First-principles data

Formula & Symmetry & System & Functional & Distance between Ag and its closest neighboring atom in the bulk [Å] & Löwdin charge of Ag in the bulk [e] \\
\hline
Ru & P63/mmc & Ag on Ru's site at the basal ⟨a⟩ edge dislocation, Burgers vector 1/3⟨11-20⟩, line along ⟨1-100⟩, glide plane (0001), one defect per 9.3 Å of line & DFT (PBEsol) & 2.68 & 0.56 \\